Computed values

1. Ag2Te17 in C2: r2SCAN+rVV10 crystal density 6.36 g/cm^3, E_compound − E_competing phases 11 meV per atom, atomization energy per atom 2.58 eV atom⁻¹
2. Hf3P4 in I-43d: r2SCAN crystal density 9.13 g/cm^3, E_compound − E_competing phases 156 meV per atom, atomization energy per atom 5.76 eV atom⁻¹, electronic DOS g(EF) 0.10 per eV per atom
3. ZrMnFe4 in F-43m: r2SCAN crystal density 7.42 g/cm^3, E_compound − E_competing phases 4 meV per atom, atomization energy per atom 4.71 eV atom⁻¹, electronic DOS g(EF) 0.87 per eV per atom
4. Au3MoTe3 in Pm: PBEsol crystal density 11.39 g/cm^3, E_compound − E_competing phases 143 meV per atom, electronic DOS g(EF) 0.25 per eV per atom
5. orthorhombic LiGaS2: r2SCAN crystal density 2.91 g/cm^3, E_compound − E_competing phases -103 meV per atom, atomization energy per atom 3.77 eV atom⁻¹ [experimental value: density = 2.94 g/cm³ (calculated X-ray density)]
6. Hg2GeTe4 in P2_12_12_1: r2SCAN+rVV10 crystal density 7.09 g/cm^3, E_compound − E_competing phases 31 meV per atom, atomization energy per atom 2.32 eV atom⁻¹
7. LiGe3N4 in Pbca: r2SCAN+rVV10 crystal density 5.00 g/cm^3, E_compound − E_competing phases 28 meV per atom, atomization energy per atom 4.53 eV atom⁻¹
8. Sc2TcCu in P4/mmm: r2SCAN crystal density 6.15 g/cm^3, E_compound − E_competing phases 16 meV per atom, atomization energy per atom 4.80 eV atom⁻¹, electronic DOS g(EF) 0.67 per eV per atom
9. D019 WIr3: r2SCAN crystal density 21.86 g/cm^3, E_compound − E_competing phases -65 meV per atom, atomization energy per atom 7.70 eV atom⁻¹, electronic DOS g(EF) 0.50 per eV per atom
10. LiCaN in Pna2_1: r2SCAN crystal density 2.41 g/cm^3, E_compound − E_competing phases 39 meV per atom, atomization energy per atom 3.56 eV atom⁻¹
11. MgBr2 in P-3m1: r2SCAN+rVV10 crystal density 3.85 g/cm^3, E_compound − E_competing phases -929 meV per atom, atomization energy per atom 3.30 eV atom⁻¹ [experimental value: density = 3720 kg/m³ (298 K), cohesive energy = 3.12 eV per atom (heats of formation)]
12. Ra2BiO4 in I4/mmm: r2SCAN crystal density 8.90 g/cm^3, E_compound − E_competing phases -12 meV per atom, atomization energy per atom 4.48 eV atom⁻¹, electronic DOS g(EF) 0.11 per eV per atom
13. LiMg2O2F in P-3m1: r2SCAN+U crystal density 2.97 g/cm^3
14. Sn6SiO8 in F-43m: r2SCAN crystal density 5.19 g/cm^3, E_compound − E_competing phases 54 meV per atom, atomization energy per atom 4.80 eV atom⁻¹
15. CaV4O11 in C2/m: r2SCAN crystal density 2.96 g/cm^3, E_compound − E_competing phases 24 meV per atom, atomization energy per atom 5.90 eV atom⁻¹
16. Be2Si5N8 in Pmn2_1: r2SCAN crystal density 3.27 g/cm^3, E_compound − E_competing phases 84 meV per atom, atomization energy per atom 5.88 eV atom⁻¹
17. Ca2(O2)Cl2 in P-3m1: r2SCAN+rVV10 crystal density 2.54 g/cm^3, E_compound − E_competing phases 144 meV per atom, atomization energy per atom 4.51 eV atom⁻¹
18. MgHf2CoNi2Sb2As in P3m1: r2SCAN crystal density 9.13 g/cm^3, E_compound − E_competing phases 40 meV per atom, atomization energy per atom 4.71 eV atom⁻¹
19. GaAlF6 in R-3: r2SCAN crystal density 3.94 g/cm^3, E_compound − E_competing phases 4 meV per atom, atomization energy per atom 4.84 eV atom⁻¹
20. LuGaO3 in P6_3cm: r2SCAN crystal density 8.23 g/cm^3, E_compound − E_competing phases 12 meV per atom, atomization energy per atom 6.13 eV atom⁻¹ [experimental value: LuGaO3 (phase not stated): density = 8.8 g/cm³]
21. CdAl3As3Se in R3m: r2SCAN crystal density 4.29 g/cm^3, E_compound − E_competing phases 62 meV per atom, atomization energy per atom 3.47 eV atom⁻¹
22. LaCuO3 in C2/m: r2SCAN+U crystal density 5.86 g/cm^3, E_compound − E_competing phases 155 meV per atom, electronic DOS g(EF) 0.41 per eV per atom
23. Tl2In in Immm: optB86b-vdW crystal density 10.19 g/cm^3, E_compound − E_competing phases 21 meV per atom, electronic DOS g(EF) 0.51 per eV per atom
24. KAu3SnSi2Te6 in P312: r2SCAN+rVV10 crystal density 6.44 g/cm^3, E_compound − E_competing phases 24 meV per atom, atomization energy per atom 3.36 eV atom⁻¹